At the DFT (PBEsol) level, Cu on the Zn site in intermetallic LaPt4Zn (Cmmm, No. 65) (1 in 6) shows a density of states within about 0.4 eV of the Fermi level of 0.455 states/eV per atom. According to DFT-LDA, Sc on the Ti site in titanium niobium silicide Ti2NbSi2 (P4/mbm, No. 127) (1 in 12) has a density of states within about 0.4 eV of the Fermi level of 0.566 states/eV per atom. At the HSE06 hybrid DFT level, neutral antisite Ti on the Ge sublattice in Ti5GeSi2 (Ama2, No. 40) (32-atom cell) shows a density of states within about 0.4 eV of the Fermi level of 0.471 states/eV per atom. According to DFT (PBEsol), the calcium gold tin germanide Ca3AuSn3Ge2 (P31m, No. 157) has a density of states within about 0.4 eV of the Fermi level of 0.403 states/eV per atom. At the WC level, Au on the Ru site in intermetallic Hf2MoRu (P4/mmm, No. 123) (1 in 8) shows a density of states within about 0.4 eV of the Fermi level of 0.852 states/eV per atom. At the DFT (PBEsol) level, Ag on the Pt site (site 2 of 2) in Ga2Pt2FeMnTi2 (P-4m2, No. 115) (1 in 8) shows a density of states within about 0.4 eV of the Fermi level of 0.483 states/eV per atom, a spin polarisation near the Fermi level of 8.62 %, a net spin moment of the cell of 3.831 μB and a largest spin moment on one atom of 1.347 μB. At the r²SCAN+SOC level, Sn on the As site (8-fold site) in ordered SrAg2Sb0.5As1.5 (C222, No. 21) (1 in 9) shows a density of states within about 0.4 eV of the Fermi level of 0.251 states/eV per atom. At the r2SCAN meta-GGA level, the neutral Pt vacancy (next to 8 Pt and 4 Zr) in intermetallic ZrVPt6 (P4/mmm, No. 123) (32-atom cell) shows a density of states within about 0.4 eV of the Fermi level of 0.588 states/eV per atom, a spin polarisation near the Fermi level of 43.85 % and a largest spin moment on one atom of 1.836 μB. At the WC level, Cd on the Ag site in intermetallic BaSrPdAg (F-43m, No. 216) (1 in 8) shows a density of states within about 0.4 eV of the Fermi level of 0.554 states/eV per atom. According to DFT (PBEsol), a neutral O vacancy (1-fold site) in SiBi3O7 (P63) (44-atom cell) has a density of states within about 0.4 eV of the Fermi level of 0.354 states/eV per atom. At the r²SCAN+rVV10 level, ordered WSnTe2.5S1.5 (P1, No. 1) shows a density of states within about 0.4 eV of the Fermi level of 0.395 states/eV per atom, a shear modulus (Hill average) of 11.11 GPa, a Young's modulus (Hill average) of 29.18 GPa, a highest zone-centre vibration of the computed cell of 327.9 cm⁻¹, an energy of mixing from WSnTe4 and WSnS4 in the Cm structure of -1.128 meV/atom and a Poisson's ratio (Hill average) of 0.313. At the r²SCAN+D3(BJ) level, Sb on the S site in AsS (C2/m, No. 12) (1 in 24) shows a density of states within about 0.4 eV of the Fermi level of 0.082 states/eV per atom. According to r²SCAN+SOC, a neutral C interstitial in ZrAgCu (P-6m2) (36-atom cell) has a density of states within about 0.4 eV of the Fermi level of 0.572 states/eV per atom. At the PBEsol+D3(BJ) level, Sr3Ca2Al5Sn (P-6m2) shows a density of states within about 0.4 eV of the Fermi level of 0.427 states/eV per atom. According to WC, PtPd2Ag6 (C2/m) has a density of states within about 0.4 eV of the Fermi level of 0.339 states/eV per atom. At the r²SCAN+SOC level, intermetallic Ni2Sn3 (P63/mmc, No. 194) shows a density of states within about 0.4 eV of the Fermi level of 0.324 states/eV per atom. According to DFT (PBEsol), intermetallic ScRhNiZn (F-43m, No. 216) has a density of states within about 0.4 eV of the Fermi level of 0.475 states/eV per atom. According to optB88-vdW, a neutral H interstitial defect in strontium magnesium silicide Sr2Mg5Si3 (P4mm, No. 99) (30-atom cell) has a density of states within about 0.4 eV of the Fermi level of 0.210 states/eV per atom. According to HSE06 hybrid DFT, ordered Ba0.5Ca0.5IrN (P-4m2, No. 115) has a density of states within about 0.4 eV of the Fermi level of 0.209 states/eV per atom. According to r2SCAN meta-GGA, Pt on the Ni site (site 3 of 5) in nickel aluminum silicide Ni12AlSi3 (P4/mmm, No. 123) (4.17% Pt) has a density of states within about 0.4 eV of the Fermi level of 0.718 states/eV per atom. At the DFT (PBEsol) level, intermetallic Ba2Pt2Ga3Pb (P1, No. 1) shows a density of states within about 0.4 eV of the Fermi level of 0.525 states/eV per atom. At the DFT-LDA level, B2 AlRu shows a density of states within about 0.4 eV of the Fermi level of 0.736 states/eV per atom. At the r²SCAN+SOC level, Sc substituting for Nb in Nb2Mo2C3 (C2/m) (1 in 8) shows a density of states within about 0.4 eV of the Fermi level of 0.380 states/eV per atom. At the r2SCAN meta-GGA level, intermetallic SrYPb6 (Fm-3m, No. 225) shows a density of states within about 0.4 eV of the Fermi level of 0.480 states/eV per atom. At the r2SCAN meta-GGA level, AuCu5Sn6 (R-3) shows a density of states within about 0.4 eV of the Fermi level of 0.322 states/eV per atom. At the DFT-LDA level, Al on the Si site (next to 2 Hf, 5 Si, 2 Ti and 1 Zr) in ordered Hf0.5Zr0.25Ti0.25Si2 (C222, No. 21) (12.5% Al) shows a density of states within about 0.4 eV of the Fermi level of 0.442 states/eV per atom. At the r2SCAN meta-GGA level, the platinum bismuth selenide PtBiSe (P213, No. 198) shows a density of states within about 0.4 eV of the Fermi level of 0.411 states/eV per atom. At the r2SCAN meta-GGA level, Y on the Sc site (site 2 of 2) in Sc6As5Te (C2/m, No. 12) (1 in 18) shows a density of states within about 0.4 eV of the Fermi level of 0.222 states/eV per atom. At the r2SCAN meta-GGA level, a neutral Pd vacancy in TaPdCu4 (F-43m) (24-atom cell) shows a density of states within about 0.4 eV of the Fermi level of 0.479 states/eV per atom. At the DFT-LDA level, GeSb3Se6 (P1) shows a density of states within about 0.4 eV of the Fermi level of 0.475 states/eV per atom. According to WC, the barium copper gallium selenide BaCu2GaSe4 (I-42m, No. 121) has a density of states within about 0.4 eV of the Fermi level of 0.407 states/eV per atom. According to r²SCAN+D3(BJ), Sb substituting for Te (site 1 of 4) in ZrSeTe (Cm) (1 in 12) has a density of states within about 0.4 eV of the Fermi level of 0.203 states/eV per atom.